[DD-PBE0 on HSE06 geometries] rutile GeO2 (space group P4_2/mnm), cobalt-for-germanium substitution (Co(Ge)), charge 0, spin 1/2, about D2h symmetry, nucleus: Co with 6 O at 1.87 Å, part of the defect and with the most spin (remark: not checked against measurements): cobalt-59 electric quadrupole coupling constant eQV_zz/h = -147 MHz